## TaFeGe (P63mc)
PBEsol+DMFT results
largest long-lived d-shell local moment in the paramagnetic state: 0.736 μB
max. instantaneous d moment: 1.845 μB

## NbMoWCrN2 (P4mm)
PBEsol+DMFT results
largest long-lived d-shell local moment in the paramagnetic state: 1.728 μB
max. instantaneous d moment: 2.421 μB

## VSn3S6Se2 (P2/m)
PBEsol+DMFT results
largest long-lived d-shell local moment in the paramagnetic state: 0.981 μB
max. instantaneous d moment: 1.937 μB

## inverse Heusler Fe2CoGe
PBEsol+DMFT results
largest long-lived d-shell local moment in the paramagnetic state: 2.490 μB
max. instantaneous d moment: 2.707 μB

## Co2Al5 (R-3m), (11-20) surface, 6.9 Å film
PBEsol+DMFT results
largest long-lived d-shell local moment in the paramagnetic state: 0.862 μB
max. instantaneous d moment: 1.504 μB
quasiparticle mass enhancement 1/Z: 2.219

## Mn2Rh3Ge (Cmmm), (010) surface plane, 6.4 Å thick layer
PBEsol+DMFT results
largest long-lived d-shell local moment in the paramagnetic state: 4.068 μB
max. instantaneous d moment: 4.154 μB

## NbIr2Co (P4/mmm)
PBEsol+DMFT results
largest long-lived d-shell local moment in the paramagnetic state: 0.168 μB
max. instantaneous d moment: 1.698 μB

## Mn2GaGe (I4mm)
PBEsol+DMFT results
largest long-lived d-shell local moment in the paramagnetic state: 3.163 μB
max. instantaneous d moment: 3.426 μB